DFT results

[PBEsol+SOC] K2PbMnV2O8 (space group P-3m1): net spin moment = 0.36 μB/atom
[GGA-PBEsol] Ce2SnO (space group P4/nmm): formation energy from the elements = -1.73 eV/atom
[DD-RSH-CAM] LiNCO (space group R3m): calculated E_g = 8.83 eV
[GGA-PBEsol] CaSn4Se5 (space group R-3m), under +3.6% shear between [0001] and [11-20]: calculated E_g = 0.00 eV
[r2SCAN+rVV10] Sr4AuCd3 (space group Pmm2): near-Fermi-level density of states (DOS, window half-width ≈ 0.2 eV) = 0.797 states/eV per atom
[HSE] Li2O (space group Pnma), biaxially strained by -3% in the (100) plane: distance from Li to its farthest first-shell neighbor = 2.087 Å, strain perpendicular to the (100) plane = 1.130 %
[r²SCAN] SrSn3Ti4O12 (space group Amm2), pressurized to 16 GPa: a-axis length = 7.626 Å, b-axis length = 7.591 Å, c = 7.845 Å, D_calc = 6.049 g/cm^3, mean nearest-neighbour distance = 1.955 Å, shortest Sn nearest-neighbour distance = 2.252 Å
[GGA-PBEsol] RbMg4PAs2 (space group P4/mmm) (remark: without LO-TO splitting): highest-frequency Γ mode without LO–TO splitting = 319 cm^-1